First-principles data

Task: estimate the PBEsol result for Cd₂Zn₂Se₃Te [Pm, no. 6] (+2.25% shear, axes [001] and [010]) (remark: without LO-TO splitting).
Answer: highest zone-center phonon 209 cm-1